Formula & Symmetry & System & Theory & Theoretical bandgap [eV] \\
\hline
stannite-type SnCdCu$_2$Te$_4$ & - & - & HSE06+D3 & 0.86 \\
V$_2$Nb$_3$Al$_{10}$Li$_5$N$_{20}$ & P2$_1$ & - & HSE06 & 2.86 \\
half-Heusler AlLiGe & - & start: HSE06 & GW (G0W0 from HSE06) & 0.75 \\
barium diiodide & Fm$\bar{3}$m & - & r²SCAN & 4.00 \\
Be$_8$Pt$_2$LuLi & R3m & - & HSE06 & 0.81 \\
GeSeS & Pnna & - & HSE06 & 1.53 \\
NiAg$_2$TeO$_5$ & C2/m & - & r2SCAN+U & 0.91 \\
LiCa2Mg3 & P63/mmc & - & r²SCAN & 0.00 \\